Calculated properties

ScSeBr (Pmmn) was studied in r2SCAN+rVV10, where its net magnetic moment μ equals 0.00 μB per atom. Within r²SCAN, HgGaF4 (P-1) is found to have an atomic volume of 15.1 Å³/atom. NH3OF4 (P1) was studied in HSE06, where its computed minimum vertical gap between the valence and conduction bands equals 5.46 eV. HfHg3Se2F6 (P-3m1) was studied in G₀W₀@r2SCAN, where its smallest direct quasiparticle gap from G0W0 on top of r2SCAN equals 4.58 eV and its energy of the minimum direct gap above Eg in r²SCAN-based G₀W₀ equals 0.41 eV. Within an independent-particle absorption spectrum (r2SCAN+rVV10, shifted to HSE06's gap), NbNaOF4 (Cc) is found to have a birefringence Δn at 589 nm of 0.194, a 589 nm refractive index of 1.62 and a computed optical absorption edge minus bandgap of 0.02 eV. strontium metagermanate (P6_3/mmc) was studied in r²SCAN, where its ε_elec from r2SCAN equals 3.74. Li3Ge (R-3m) was studied in r2SCAN, from the optical spectrum, where its Drude plasma frequency equals 5.00 eV. Within PET-OMAD, anharmonic (SCPH), static frequency at 300 K (on a structure that the potential relaxed and DFT didn't), Ta3N4 (Pm-3m) (temperature: 300) is found to have a lowest static optical phonon frequency at Γ (SCPH, ML potential, 300 K) of 106 cm⁻¹.